Computed values

β-Si3N4(0001) surface terminated with 6.0 OH nm⁻² and 6.0 NH nm⁻², reaction N-H* + hexyne → N-(hexyne·H)* (hexyne = 3-hexyne), cell footprint 1.50 nm², gas pressure set to 10 Pa
functional: transition-state theory on rev-vdW-DF2//r²SCAN+rVV10
remark: this method missed its lab check on sticking probabilities; a higher saddle may lie on the way; an unconfirmed saddle; the slab has a lower form; with estimated vibrations
log10 of the rate constant from the adsorbed state in s⁻¹ at 250 °C: -21.7

OH-terminated amorphous Al2O3 (7.2 OH nm⁻²), reaction O-[C4H12NSi]* + Hf(NMe2)4 → O-Hf(NMe2)3* + [C4H12NSi]NMe2 (Hf(NMe2)4 = tetrakis(dimethylamido)hafnium) at a full inhibitor layer of bis(dimethylamino)dimethylsilane (bound by SiMe2(NMe2)2 + H* → SiC4H12N* + C2H7N; 1.8 per nm²), cell footprint 1.11 nm², gas pressure set to 10 Pa
functional: transition-state theory on rev-vdW-DF2//r²SCAN+rVV10
remark: not checked against measurements; from a constrained structure, not a true saddle; one patch of a glass that a learned potential made; the slab has a lower form; with estimated vibrations
log10 of the rate constant from the adsorbed state in s⁻¹ at 250 °C: -13.7

OH-terminated amorphous SiO2 (4.1 OH nm⁻²), reaction O-H* + HfCpCl3 → O-HfCl3* + CpH (HfCpCl3 = trichloro(cyclopentadienyl)hafnium) at a full inhibitor layer of bis(dimethylamino)dimethylsilane (bound by SiMe2(NMe2)2 + H* → SiC4H12N* + C2H7N; 2.1 per nm²), less one molecule per cell,, cell footprint 1.45 nm², gas pressure set to 10 Pa
functional: transition-state theory on HSE06-D3(BJ)//r²SCAN+rVV10
remark: not checked against measurements; one patch of a glass that a learned potential made; the reference layer relaxed to a lower form; the slab has a lower form; with estimated vibrations
log10 of the rate constant from the adsorbed state in s⁻¹ at 250 °C: -3.6

amorphous HfO2 with 6.7 OH per nm², reaction SiMe(NMe2)3 → SiMe(NMe2)2* + NMe2* (SiMe(NMe2)3 = tris(dimethylamino)(methyl)silane), 1.19 nm² cell, gas at 10 Pa
functional: transition-state theory on rev-vdW-DF2//r²SCAN+rVV10
remark: this method missed its lab check on sticking probabilities; one patch of a glass that a learned potential made; with estimated vibrations
log10 of the rate constant from the adsorbed state in s⁻¹ at 250 °C: -4.2